Computed values

Crystal	Space group	Case	Method	Remark	Result
Ni3P-type Ta₃Ge	-	-	r²SCAN+rVV10	-	principal EFG component Vzz at Ta -22.89 10²¹ V/m²; ηQ(Ta) 0.72; highest nuclear quadrupole resonance (NQR) frequency of ¹⁸¹Ta 355.39 MHz; ¹⁸¹Ta quadrupole coupling constant 1754.87 MHz
Th₃OsRhSb₃	No. 156	-	DFT-HSE06	-	theoretical bandgap energy 0.3 eV
Sc2H3	P-4m2	-	DFT-PBEsol	-	crystal density 2.94 g/cc; DOS at the Fermi level 0.32 per eV per atom
β-vanadia	-	-	DFT-r2SCAN	-	net spin moment 0.0 μ_B/atom
Si5H3Cl	P3	-	HSE06+D3	-	average volume per atom 17 Å³/atom
AcSbTe₃S	No. 129	-	r²SCAN+rVV10	-	net spin moment 0.0 μ_B/atom
CsHfF₅	No. 35	-	DFT-r2SCAN	-	theoretical minimum direct band gap 6.49 eV
AlB₅P₆O₂₄	No. 81	-	r²SCAN, of the electrons alone, at long wavelengths	-	optical birefringence 0.004; optical refractive index 1.470
Hf2PS2	P-3m1	-	DFT-r2SCAN	-	crystal density 7.02 g/cc; ΔE vs. competing phases 39 meV atom⁻¹; energy of cohesion 6.02 eV per atom; DOS at the Fermi level 0.27 per eV per atom
Y₂NbRu₃	No. 65	-	DFT-r2SCAN	-	net spin moment 0.0 μ_B/atom
CsWO₃(IO₃)	No. 33	-	DFT-r2SCAN	-	net spin moment 0.0 μ_B/atom
K₃Ba₅Cu₁₀Te₁₆	No. 99	wavelength: 555, thickness: 200	r²SCAN, from the optical spectrum	-	Drude plasma energy ħω_p 3.96 eV
CaPd₂CuAs	No. 129	-	r²SCAN+rVV10	-	average volume per atom 18 Å³/atom
CaCd₂P₂	No. 164	-	r²SCAN+rVV10	-	ΔEf -0.7 eV per atom
Y₅Ru₃	No. 193	-	DFT-r2SCAN	the magnetic order is undecided	largest atom-resolved magnetic moment 0.06 μ_B; magnetic polarization J 0.02 T; magnitude of the spin polarisation P at the Fermi energy 8 %; energy of the lowest non-ferromagnetic order relative to the ferromagnetic state 1 meV per magnetic atom
Pd3CdTl2	P6/mmm	-	phonons alone in PBEsol, at 300 K	-	electronic mean free path ℓ at T = 300 K 14.4 nm